First-principles data

We ran SevenNet-l3i5 (machine-learned potential) on Sc substituting for Zr in ZrTiTe4 (space group P2/m) (1 in 4) (remark: doubtful: it includes the strain energy of another functional's geometry) and found that its energy of substitution is -0.41 eV. We ran N12 on Zr substituting for Ta in Ta2MoMn (space group P4/mmm) (1 in 16) (remark: doubtful: it includes the strain energy of another functional's geometry) and found that its energy of substitution is 0.46 eV. We ran mBEEF on the point defect Ta_W in barium manganese tungstate (space group I4/mmm) (1 in 4) (remark: not the ground state; doubtful: it includes the strain energy of another functional's geometry) and found that its energy of substitution is -1.99 eV. We ran HSE06 on Al on the Sn site in Ba<sub>2</sub>ZnSn (space group P2<sub>1</sub>/m) (site fraction 1/8) (remark: doubtful: it includes the strain energy of another functional's geometry) and found that its energy of substitution is 1.56 eV. When Mg substituting for Al in NiAs-type AlP (space group P63/mmc) (1 in 18) is calculated with r2SCAN, the energy of substitution is 0.16 eV. When Al on the Sn site (site 2 of 4) in La<sub>3</sub>Ru<sub>2</sub>Sn<sub>7</sub> (space group P2/m) (site fraction 1/14) is calculated with BEEF-vdW (remark: doubtful: it includes the strain energy of another functional's geometry), the energy of substitution is 0.27 eV. When Ru substituting for Cu (next to 4 Al and 4 Cu) in beta1-Cu3Al (space group Fm-3m) (1 in 24) is calculated with HSE06 (remark: doubtful), the energy of substitution is -0.40 eV. When Te on the Sb site in CdSbP (space group C2) (site fraction 1/8) is calculated with HSE06 (remark: doubtful: it includes the strain energy of another functional's geometry), the energy of substitution is 0.46 eV.